First-principles data

Hf3WO8 (space group Immm, orthorhombic) by r²SCAN (remark: doubtful) => volume 12.3 Å³ per atom
Zr2PdGa (space group P4/mmm) by GGA-PBEsol (remark: doubtful) => mean Fermi velocity 3.408 10⁵ m/s
SiSn (space group Pmma, orthorhombic), at 8 GPa by GGA-PBEsol => calculated band gap 0.00 eV
PtSi3C3Sn (space group Pm, monoclinic) by GGA-PBEsol => formation energy 0.16 eV per atom
HgBeS2 (space group Cm, monoclinic) by GGA-PBEsol (remark: without LO-TO splitting) => highest zone-center phonon frequency 555 cm⁻¹
Y2Cl2I3Br (space group P1, triclinic) by r²SCAN+D3(BJ) => density 3.775 g/cm³, mean distance to the nearest neighbour 2.806 Å, lattice constant a 7.081 Å, lattice constant b 7.221 Å, lattice constant c 7.254 Å, mean distance from the Y site to its 6 nearest neighbours 2.862 Å
La3P2S (space group P-3m1, trigonal) by MACE-MPA-0 (machine-learned potential) => lowest optical phonon at the zone centre (negative if imaginary) 75.04 cm⁻¹
Ag2HgZrSTe3 (space group Cm) by r²SCAN => lowest optical phonon at the zone centre (negative if imaginary) 18.20 cm⁻¹
YIrSi3 (space group I4mm) by OFR2 => volume 16.9 Å³ per atom
Sn3ZnSe4 (space group Amm2, orthorhombic), lattice fixed to that of Cd3ZnSe4 by r²SCAN => mean distance to the nearest neighbour 2.610 Å, mean distance from the Sn site to its 4 nearest neighbours 2.814 Å
Pt2S3Te (space group P3m1, trigonal) by rev-vdW-DF2 => density of states within about 0.2 eV of the Fermi level 0.243 states/eV per atom
Ta2AuMg (space group P4/mmm, tetragonal) by r²SCAN => formation energy 0.18 eV per atom
Ta2V3Fe (space group R-3m, rhombohedral) by GGA-PBEsol => lowest optical phonon at the zone centre (negative if imaginary) 143.7 cm⁻¹
CsHI2 (space group C2/c) by DD-r²SCANH => calculated smallest direct gap 6.562 eV
Al2S2BrI (space group Pmm2, orthorhombic) by DFT-LDA => calculated smallest direct gap 1.652 eV
Ga2AlAs3 (space group I-4m2, tetragonal), lattice fixed to that of Ga2AlP3 by HSE => calculated band gap 1.88 eV
Cu2ZnGeTeS3 (space group Cm, monoclinic) by r²SCAN => formation energy -0.45 eV per atom
Ta2Sn2S7Se (space group P3m1, trigonal), uniaxial strain ∥ [11-20]: -1.5% by rVV10 => density of states within about 0.4 eV of the Fermi level 0.338 states/eV per atom, energy relative to the unstrained cell 1.776 meV/atom, uniaxial stress, positive in tension -1.810 GPa
Sc2Ge (space group P-3m1, trigonal) by HSE06+D3(BJ) => lowest optical phonon at the zone centre (negative if imaginary) 184.3 cm⁻¹
Rb2KTlBr4 (space group P2/m, monoclinic) by N12 => elastic Debye temperature 130.2 K
ZnGa2SiP4 (space group I-42m, tetragonal) by HSE => lattice constant a 5.436 Å, lattice constant c 10.69 Å, density 3.751 g/cm³, mean distance to the nearest neighbour 2.299 Å
Al6WO12 (space group R-3, rhombohedral), at 4 GPa by mBJ => calculated smallest direct gap 4.209 eV
RuMnTe4 (space group P2/m, monoclinic) by vdW-DF-cx => density of states within about 0.2 eV of the Fermi level 0.661 states/eV per atom, spin polarisation near the Fermi level -9.98 %, largest spin moment on one atom 3.349 μB
CaMg2Cu3 (space group P4/mmm, tetragonal) by GGA-PBEsol => lowest optical phonon at the zone centre (negative if imaginary) 91.21 cm⁻¹
Heusler ZrNi2In (space group Fm-3m, cubic) by LAK => formation energy -0.35 eV per atom
ZrAu (space group P4/nmm, tetragonal) by HSE => density of states within about 0.2 eV of the Fermi level 0.430 states/eV per atom, mean Fermi velocity 5.414 10⁵ m/s
Ca2TaN3 (space group C2/c, monoclinic) by HSEsol => mean electron effective mass 0.48 electron masses
Sn4SSeTe2 (space group R-3m, rhombohedral), lattice fixed to that of Pb4SSeTe2 by DFT-LDA => lowest optical phonon at the zone centre (negative if imaginary) -65.75 cm⁻¹
CoAu5 (space group Cmmm, orthorhombic) by r²SCAN (remark: not the ground state) => formation energy 0.07 eV per atom
TiWRuAl3 (space group Amm2) by GGA-PBEsol => formation energy -0.36 eV per atom
Be2Zn4Se4STe (space group P1, triclinic) by r²SCAN => volume 21.2 Å³ per atom
WNbMo4 (space group P-3m1) by HISS (remark: doubtful) => density of states within about 0.2 eV of the Fermi level 0.382 states/eV per atom